Calculated properties

In experiments on HfN (Fm-3m), the work function is 3.7 eV. According to PBE, the rock-salt hafnium nitride(001) surface (Fm3̄m, cubic) (20.4 Å thick layer) has an E_vac − E_F of 2.23 eV. At the PBEsol level, the (100) surface plane of scandium tantalum boride ScTaB₂ (Pmn2₁, orthorhombic) (4.7 Å thick layer) shows an E_vac − E_F of 3.69 eV. Measurements on WSi2 (I4/mmm) find a work function of 4.62 eV. At the PBEsol level, the tetragonal tungsten disilicide(101) surface (I4/mmm, tetragonal) (11.9 Å thick layer) shows an E_vac − E_F of 5.08 eV. When TiSi2 (Fddd) is measured, the work function is 3.95 eV. According to r2SCAN, the titanium disilicide(010) surface (Immm, orthorhombic) (8.5 Å thick layer) has an E_vac − E_F of 4.38 eV.